First-principles data

Formula; Symmetry; Functional; Second-order elastic constant C33 [GPa]; Second-order elastic constant C44 [GPa]; Poisson's ratio ν_H in the Hill approximation; Speed of sound (longitudinal, polycrystalline) [km s⁻¹]; v_t (polycrystal) [km s⁻¹]; Debye temperature Θ_D from the average sound velocity [K]
tetragonal Mg2La2Sb2N; No. 139; HSE06; 138.3; 29.01; 0.232; 4.556; 2.691; 308.0